Crystal	Space group	System	Functional	E_ad (intact H2, r2SCAN) [eV]
tristrontium silicate	P4/ncc, #130	(101) slab	r²SCAN	-0.15
Pd6Ge2Bi	Pnma	(011) surface	r²SCAN	-0.30
LiIrGa2	Fm-3m	(110) surface	r²SCAN	-0.06
scandium tantalum germanide ScTaGe4	Amm2, #38	(102) slab	r²SCAN	-0.12
strontium lanthanum tantalum oxide Sr2LaTaO6	P21/c, #14	(100) slab	r²SCAN	-0.12
Rh2InGa intermetallic	P4/mmm, #123	(102) slab	r²SCAN	-0.55
ZrPdAu2 intermetallic	Pmmn, #59	(001) slab	r²SCAN	-0.34
CaSr3Ba2Si2O10	Pmc21, #26	(010) slab	r²SCAN	-0.13
ZnLaSbO	P4/nmm, #129	(102) slab	r²SCAN	-0.09
calcium rhenium oxide CaReO4	Cmcm, #63	(110) slab	r²SCAN	-0.12
hafnium digermanide	I41/amd, #141	(116) slab	r²SCAN	-0.44
Mg3Y6O2N2Se6F2	P-1, #2	(1-22) slab	r²SCAN	-0.17
Cd8K16OTe15	Pmn21, #31	(010) slab	r²SCAN	-0.12
Ag2CdSnTe3S	Cm	(010) surface	r²SCAN	-0.07
Zr5Pd5Cu2Au8 intermetallic	P2/c, #13	(010) slab	r²SCAN	-0.38
HfY13Ge7Se7	C2, #5	(010) slab	r²SCAN	-0.36